Computed values

C6H4ClNO2 in P1 (at 1 GPa) was studied in r2SCAN+D3(BJ) (remark: without LO-TO splitting), where its highest phonon wavenumber at q = 0 (without LO–TO splitting) equals 3229 cm⁻¹. Within PET-MAD-S 1.6 (machine-learned potential), CsAlF4 in P4/mmm (on the lattice of RbAlF4) (remark: without LO-TO splitting) is found to have a highest phonon wavenumber at q = 0 (without LO–TO splitting) of 720 cm⁻¹. Cs2Ga2As2O in C2/m (+6.75% shear strain between [100] and [010]) was studied in SevenNet-l3i5 (machine-learned potential) (remark: without LO-TO splitting), where its highest phonon wavenumber at q = 0 (without LO–TO splitting) equals 437 cm⁻¹. half-Heusler TiPtGe in F-43m (at 6 GPa) was studied in r2SCAN (remark: without LO-TO splitting), where its highest phonon wavenumber at q = 0 (without LO–TO splitting) equals 266 cm⁻¹. Within PBEsol, Al6N5As in P31m (remark: without LO-TO splitting) is found to have a highest phonon wavenumber at q = 0 (without LO–TO splitting) of 712 cm⁻¹. NiAg3 in Pmmm was studied in r2SCAN (remark: without LO-TO splitting), where its highest phonon wavenumber at q = 0 (without LO–TO splitting) equals 202 cm⁻¹. Within r2SCAN+D3(BJ), BaMg2O3 in Immm (at 4 GPa) (remark: without LO-TO splitting) is found to have a highest phonon wavenumber at q = 0 (without LO–TO splitting) of 567 cm⁻¹. Within PET-OMAD-S (machine-learned potential), ZrGe in Cmcm (on the lattice of ZrSi) (remark: without LO-TO splitting) is found to have a highest phonon wavenumber at q = 0 (without LO–TO splitting) of 280 cm⁻¹. Within PBEsol, TaMoCN in Pmm2 (remark: without LO-TO splitting) is found to have a highest phonon wavenumber at q = 0 (without LO–TO splitting) of 684 cm⁻¹. Within HSE06, Zr3ScAu4 in I4mm (remark: without LO-TO splitting) is found to have a highest phonon wavenumber at q = 0 (without LO–TO splitting) of 236 cm⁻¹. ScAlN2 in R3m (+3% biaxial strain in the (0001) plane, other dimensions held) was studied in BEEF-vdW (remark: without LO-TO splitting), where its highest phonon wavenumber at q = 0 (without LO–TO splitting) equals 637 cm⁻¹. BeZn3Te4 in I-42m (-2% biaxial strain in the (001) plane) was studied in PBEsol (remark: without LO-TO splitting), where its highest phonon wavenumber at q = 0 (without LO–TO splitting) equals 461 cm⁻¹.